Computed values

HSE06 on r2SCAN geometries gives an O atom (bonded to 2 In and 2 Zn at 1.97 to 2.28 Å) in amorphous InZnO_x (In/Zn = 1/2) (non-defective cell, melt-quench realization 5) (remark: such values missed their lab check; a learned potential made the glass) an oxygen-17 quadrupolar coupling C_Q of -3.46 MHz. HSE06 predicts that a substitutional Ge impurity at the Y site paired with an O monovacancy in cubic Y2O3 (charge 0, spin 1/2, on the Y site with 6 O at a mean 2.28 Å, about C1 symmetry, nucleus: O with 3 Y at 2.14 to 2.23 Å, 3.0 Å from the atom with the most spin) (remark: this charge is never the stable one) has an integrated p spin density inside the atomic PAW sphere of 0.029 electrons. HSE06-D3(BJ)//r2SCAN+rVV10 gives the etch step (*O)SiF3 + HCl(g) → *OH + SiClF3(g) (HCl breaking the last Si-O back bond; once the site has reacted with 2 HF; the site also has a dative bond to *NH2) on amorphous Si2N2O with 1.7 NH2, 3.4 OH and 3.4 NH per nm² (at the Si that starts bonded to F at 1.64, F at 1.64, F at 1.67, N at 1.75 and O at 1.77 Å, whose 1.77 Å bond breaks, 1.18 nm² cell) (remark: r2SCAN+rVV10 missed its lab check on barriers; a higher saddle may lie on the way; its edge-sharing tetrahedra may be unusually reactive; one patch of a glass that a learned potential made; one site of one small amorphous model; the reference surface relaxed to a lower form; the surface is metastable, as it has a lower form) an E_TS (relative to separated reactants) of 2.33 eV. r2SCAN predicts that Re segregated to the coincidence interface between Cu(111) and Ru(0001) (Cu-site substitution (most open site), one solute atom every 0.72 nm², 13:12 lattice match of surface cells, rotated 16.1°, Ru under -2.7% and -2.7% strain) (remark: not checked against measurements; an idealized interface, with no sites tried inside the Ru) has a segregation energy from substitutional solution in bulk copper (negative when the solute is bound) of -0.89 eV. ωB97M-V/C-PCM//B3LYP-D4 predicts that HF-induced splitting of TaO(OH)2-OTaO(OH)2 (Ta2O5 model cluster) at its Ta–O bond under aqueous conditions (+1 explicit H₂O, etchant 1 mol/L, metal coordinates the incoming group first) (remark: this method missed its lab check; includes the metal's uptake of water; the metal may hold too few waters; forms with a further bridge, which can be much lower, were left out) has a reactant-complex free energy at 25 °C, referenced to the free reactants of -32.4 kJ/mol, a G(TS1) − G(separated reactants) for Ta–F bond formation with H transfer at 25 °C of -19.7 kJ/mol, a G(intermediate) − G(separated reactants) at 25 °C (bond intact, new non-aqua ligand on the metal) of -97.1 kJ/mol, a free energy of the second transition state (Ta–O bond breaking) relative to the isolated reactants at 25 °C of -31.5 kJ/mol and a Gibbs energy ΔG of the post-reactive complex relative to the reactants at infinite separation (25 °C) of -18.4 kJ/mol. rev-vdW-DF2 gives the band of the Mo-O stretch of O bonded to Mo (one mode per cell) at the reacting site before the step O-H* + O-MoO2Cl* → (O)2MoO2* + HCl (earlier: MoO2Cl2 binds at O-H and loses Cl as HCl) on hydroxylated monoclinic HfO2(001), with 7.6 bridging OH per nm² (1.1 nm² cell) (remark: not checked against measurements) an infrared intensity per cell for polarization perpendicular to the surface of 69 km/mol. HSE06 predicts that Cl interstitial migration in GaP (path: the lowest for long-range travel, charge -1) (remark: a rival form or path lies close; not checked against measurements) has a volume of migration, defined as +∂E_m/∂p of 1.5 Å^3, a lowest slope of migration energy vs. tensile biaxial strain in the (001) plane among hop orientations of -14 meV/%, a highest slope of migration energy vs. tensile biaxial strain in the (001) plane among hop orientations of 0 meV/%, a minimum strain derivative of the migration barrier over orientations, uniaxial stress along [110] (tensile strain positive) of -66 meV/% and a (∂E_m/∂ε)_max over orientations, uniaxial stress along [110], tension positive of 52 meV/%. RPBE//rev-vdW-DF2 gives the reaction cyclo[CCH(O)CHCHCH]* → cyclo[CCHCHCHCH]* + O* on Cu(111) (remark: not checked against measurements) a reaction energy relative to isolated adsorbed species, without coadsorbate interactions of 0.08 eV. r2SCAN predicts that an In atom (bonded to 6 O; 3.27 Å from the defect) at interstitial H (charge +1; as a hydroxyl; nearest metals Zn at 2.5 Å, In at 2.5 Å, Ga at 2.7 Å, In at 2.7 Å and In at 2.9 Å) in In-Ga-Zn oxide (amorphous, 2:1:1 metal atomic ratio) (remark: not checked against measurements; a learned potential made the glass; includes a lasting rearrangement of the glass; without the cell's charged background, about 0.2 eV higher per unit of positive charge; with the core hole its sign may differ) has an In 1s binding energy shift without final-state effects, relative to the In average in the defect-free film of -0.27 eV and an In 1s binding energy shift without final-state effects, relative to the same atom in the absence of the defect of 0.14 eV. r2SCAN gives an O atom (bonded to 1 Ga and 2 Zn; 3.42 Å from the defect) at an O vacancy holding one H (charge -1; as H on metal; the missing O was bonded to 3 Ga; nearest metals Ga at 1.5 Å, Ga at 1.9 Å, Ga at 2.0 Å, Zn at 2.5 Å and Zn at 3.4 Å) in amorphous GaZnO_x (Ga/Zn = 1/2) (remark: such values missed their lab check; a learned potential made the glass; it may ionize in a larger cell; metals trap two of the electrons, and in HSE06 such forms are almost never as stable as charge +1) an oxygen-17 quadrupolar coupling C_Q of 5.31 MHz and a quadrupolar asymmetry parameter η_Q of 0.79. PBE0-D3(BJ)/SMD//B3LYP-D4 gives the aqueous cleavage of the Si-Si bond of SiH2(NH2)-SiH3 (a cluster model of silicon-rich nitride) by OH⁻ (3 further explicit waters, etchant at 1 mol/L, associative path) (remark: this method missed its lab check) a reactant-complex free energy at 25 °C, referenced to the free reactants of 26.0 kJ/mol, a G(TS1) − G(separated reactants) for Si–O bond formation with H transfer at 25 °C of 38.1 kJ/mol, a free energy of intermediate 1 (adduct) at 25 °C with respect to the separated reactants of 18.5 kJ/mol, a ΔG‡ of TS2 (Si–Si scission, 25 °C) measured from the separated reactants of 32.8 kJ/mol, a ΔG(IM2) relative to isolated reactants (bond cleaved, new group on central atom, T = 25 °C) of 3.0 kJ/mol and a Gibbs free energy of TS3 (H transfer) relative to the separated reactants at 25 °C of 5.5 kJ/mol. HSE06 gives a substitutional Hf impurity at the In site paired with a substitutional Li impurity at the Zn site in InGaZnO4 in P2/m, No. 10 (Ga and Zn ordered in rows, charge +1, spin 1/2, on the In site with 6 O at a mean 2.19 Å, about C1 symmetry, nucleus: Ga with 5 O at 1.86 to 2.11 Å, 1.97 Å from the atom with the most spin, the higher in isotropic coupling's size of 2 such) a C_Q(⁶⁹Ga) of 22.1 MHz, an electric field gradient asymmetry parameter of 0.50, a spin density integrated over the atom's Voronoi cell of -0.010 electrons, a N_s↑ − N_s↓ in the atom's PAW sphere of -0.004 electrons, an integrated p spin density inside the atomic PAW sphere of -0.009 electrons and a N_d↑ − N_d↓ in the atom's PAW sphere of -0.001 electrons. ωB97M-V//r2SCAN+rVV10 predicts that GaMe3 adsorbed on α-quartz SiO2(10-10) with 7.6 vicinal silanols per nm² (adsorbed as the whole molecule, 0.76 per square nanometre) (remark: the same calculation in r2SCAN+rVV10 missed its lab check) has an energy of adsorption, negative when adsorption is favorable of -0.75 eV. PBEsol gives the band of the O-H stretch of OH bonded to two Al (the higher in wavenumber of 2 such; 3 modes per cell) at the reacting site before the step O-H* + SiPh(OMe)3 → O-SiPh(OMe)2* + MeOH on hydroxylated α-Al2O3(0001) with a bridging OH density of 15.3 nm⁻² (lateral cell size 1.4 nm²) (remark: not checked against measurements) an infrared intensity per cell for polarization perpendicular to the surface of 34 km/mol. DD-PBE0 on HSE06 geometries gives Ti on Zr's site in monoclinic ZrO2 in P21/c (charge -1, spin 1/2, about C1 symmetry, nucleus: Zr with 7 O at 2.08 to 2.27 Å, 3.45 Å from the atom with the most spin) (remark: not checked against measurements) a quadrupole interaction constant eQV_zz/h for zirconium-91 of -18.4 MHz. PBEsol on r2SCAN+rVV10 geometries predicts that BaZrO3 (perovskite, 8 f.u.) with 1 Mg-for-Zr and 1 W-for-Zr substitutions (minimum-energy configuration among those sampled, fully optimized, C2/m symmetry, a ≤ b ≤ c in pseudocubic notation) (remark: not checked against measurements; its symmetry isn't settled) has a mean Born effective charge Z*_aa of Ba of 2.75 e, a bb component of the Born effective charge tensor averaged over Ba sites of 2.75 e, a mean Born effective charge Z*_cc of Ba of 2.80 e, a mean Born effective charge Z*_aa of Zr of 6.04 e, a bb component of the Born effective charge tensor averaged over Zr sites of 6.04 e and a mean Born effective charge Z*_cc of Zr of 6.12 e. r2SCAN predicts that a Ga atom (neighbours O at 1.92, 1.98, 2.00, 2.01 and 2.06 Å; H at 1.64 Å; nearest metal Ga at 2.74 Å; 1.64 Å from the defect) at interstitial H (charge -1; as H on metal; nearest metals Ga at 1.6 Å, Ga at 1.7 Å, Ga at 2.8 Å, Ga at 3.0 Å and Ga at 3.1 Å) in amorphous GaZnO_x (Ga/Zn = 5/1) (remark: not checked against measurements; a learned potential made the glass; usually not the lowest form at this charge; without the cell's charged background, about 0.2 eV higher per unit of positive charge; with the core hole its sign may differ) has a Ga 1s binding energy shift without final-state effects, relative to the Ga average in the defect-free film of -0.38 eV and a Ga 1s binding energy shift without final-state effects, relative to the same atom in the absence of the defect of -0.46 eV. r2SCAN+rVV10 gives the band of the bend of SiH bonded to two Si (mixed with the bend of H bonded to two Si; the lower in wavenumber of 2 such; one mode per cell) at the reacting site after the step Cl* + H* → HCl(g) (with both atoms from the first of two neighbouring top atoms that aren't dimerised (SiH-Cl and SiH-H); each site atom also has an outer H) on otherwise H-covered Si(001)-2×1 (2.4 nm² cell) (remark: not checked against measurements; the product may have lower forms) an infrared intensity per cell for polarization perpendicular to the surface of 0.1 km/mol. harmonic transition-state theory on r2SCAN+rVV10//rev-vdW-DF2 gives the reaction Al(Me-amd)Cl2* → AlCl2* + Me-amd* on Al-terminated NiAl(100) (Me-amd: N,N'-dimethylacetamidinate) (remark: the same calculation in rev-vdW-DF2 missed its lab check on barriers; a lower minimum than the products' lies just after the saddle) a log10 of the site-normalized backward rate constant in s⁻¹ at unit coverages, 300 °C of 10.2. r2SCAN+rVV10 on rescaled rev-vdW-DF2 geometries gives the Zn_Ti defect 3.1 Å beneath the Si/Ti-terminated (210) surface of TiSi (axis convention b < c < a) (remark: the same calculation in rev-vdW-DF2 missed its lab check on pure metals) a formation energy of substitutional Zn on the Ti site (referenced to the elemental solids) of 3.08 eV and an E_seg (vs. equivalent site 5.1 Å deep, negative when this site is preferred) of -0.29 eV. r2SCAN+rVV10 predicts that the band of the rock of CH3 bonded to three Ru (the higher in wavenumber of 2 such; one mode per cell) at the reacting site after the step GaMe3 → GaMe2* + Me* on bare Ru(0001) (1.0 nm² cell) (remark: not checked against measurements; the product may have lower forms) has an infrared intensity per cell for polarization perpendicular to the surface of 0.0 km/mol. HSE06 on r2SCAN geometries predicts that an In atom (bonded to 5 O at 2.10 to 2.26 Å) in amorphous InGaO_x (In/Ga = 1/2) (non-defective cell, melt-quench realization 6) (remark: such values missed their lab check, which had only other elements; a learned potential made the glass; the sign means little, as η is near 1) has a ¹¹⁵In quadrupolar coupling constant C_Q of -235 MHz. PBEsol on HSE06 geometries predicts that a substitutional Ti impurity at the Ga site paired with a H interstitial in β-Ga2O3 in C2/m, No. 12 (charge +1, spin 1/2, on the Ga site with 6 O at a mean 2.00 Å, about C1 symmetry, nucleus: Ga with 6 O at 1.92 to 2.13 Å, 3.19 Å from the atom with the most spin) has a C_Q(⁶⁹Ga) of 18.2 MHz and a spin density integrated over the atom's Voronoi cell of 0.009 electrons. r2SCAN gives an In atom (bonded to 6 O; 3.52 Å from the defect) at interstitial H (charge +1; as a hydroxyl; nearest metals Zn at 2.4 Å, In at 2.6 Å, Zn at 2.8 Å, Ga at 3.2 Å and Ga at 3.4 Å) in amorphous In-Ga-Zn oxide (In:Ga:Zn = 3:2:1) (remark: such values missed their lab check, which had only other elements; a learned potential made the glass) a ¹¹⁵In quadrupolar coupling constant C_Q of 176 MHz and a quadrupolar asymmetry parameter η_Q of 0.65.